r2SCAN ΔSCF predicts that the point defect Co_Si in 4H-silicon carbide (4H polytype, charge +1, on the Si site with 4 C at 1.89 to 1.90 Å, atom: Co with 4 C at 1.88 to 1.90 Å, part of the defect) (remark: such values missed their lab check, which had only other elements) has a Co 2p BE shift referenced to the Co_i defect with charge -1 of 4.29 eV, an initial-state component of the Co 2p XPS chemical shift, referenced to the cobalt interstitial in the -1 charge state of 4.29 eV and a final-state screening term in ΔEB(Co 2p) relative to Co_i(q = -1) of 0.00 eV.